{"compound": "H-terminated Si0.5Ge0.5(100)-(2×1) (one H per dimer atom) after addition of 3.3 HCl per nm²", "system": "recoil ejection of SiHCl from the surface, recoil: 5.953 eV to whole SiHCl, direction: outward normal, Si-Ge bonds to surface: 2, depth of group's Si below highest atom: 3.49 Å, cell: 1.22 nm², temperature: 0 K, one trajectory", "method": "r2SCAN molecular dynamics", "force pulling the SiHCl back (at 13.74 fs) [eV/Å]": 3.30, "force pulling the SiHCl back (at 26.93 fs) [eV/Å]": 3.98, "force pulling the SiHCl back (at 46.73 fs) [eV/Å]": 3.49, "force pulling the SiHCl back (at 86.33 fs) [eV/Å]": 0.22, "force pulling the SiHCl back (at 144.73 fs) [eV/Å]": -0.23, "force pulling the SiHCl back (at 197.07 fs) [eV/Å]": -0.08}